DFT results

- Ti2N (space group P4_2/mnm, no. 136), bromine trapped by the titanium vacancy, Br adjacent to 4 N and 5 Ti, including the cost of creating the Ti vacancy, relative to gas-phase Br2 and pure titanium: r2SCAN+rVV10 on rescaled r2SCAN geometries (remark: not checked against measurements) E_sol (no ZPE) 4.07 eV, ΔE_sol (with r2SCAN ZPE correction) 4.09 eV
- Nb4N3 (space group I4/mmm, no. 139), chlorine trapped by the nitrogen vacancy, energetically preferred N site, Cl adjacent to 6 Nb and 8 N, includes forming the vacancy, chlorine uptake from HCl giving off H2, removed atom going to pure nitrogen: PBEsol on rescaled r2SCAN geometries (remark: not checked against measurements) E_sol (no ZPE) 5.12 eV, ΔE_sol (with r2SCAN ZPE correction) 5.13 eV
- RuAl (space group Pm-3m, no. 221), Hf incorporated on the Al sublattice: optB86b-vdW on r2SCAN geometries (remark: not checked against measurements) Hf impurity formation energy, referenced to bulk Hf and bulk Al -0.32 eV
- Ni2Si (space group Pnma, no. 62), Ag incorporated on the Si sublattice, rich limits from the elemental reference phases or the onset of spontaneous vacancy formation, neglecting secondary compound phases: r²SCAN (remark: not checked against measurements) solution energy of Ag under Ni-rich conditions, relative to bulk Ag 0.98 eV, solution energy of Ag under Si-rich conditions, relative to bulk Ag 2.56 eV
- Os (space group P63/mmc), Au on Os's site: PBEsol on r2SCAN geometries (remark: not checked against measurements) solution energy of Au relative to bulk Au 2.04 eV
- ZrB2 (space group P6/mmm, no. 191), Ca incorporated on the Zr sublattice: optB86b-vdW on r2SCAN geometries (remark: not checked against measurements; may not be converged with the cell's size) Ca impurity formation energy, referenced to bulk Ca and bulk Zr 2.44 eV
- an extra Ca atom in amorphous Zn2SiO4, charge 0, mean over cells' lowest sites: r2SCAN+rVV10 on r2SCAN geometries (remark: not checked against measurements; a learned potential made the glass; charge or spin leaves the guest in some cells; the glass settled further in some cells) solution energy referenced to bulk Ca -3.28 eV, solution energy relative to a free Ca atom -5.51 eV
- NbC (space group Fm-3m, no. 225), Au interstitial: RPBE on r2SCAN geometries (remark: not checked against measurements; the ideal crystal is unstable in this method; it pushes an atom of C off its site) solution energy of Au relative to bulk Au 8.32 eV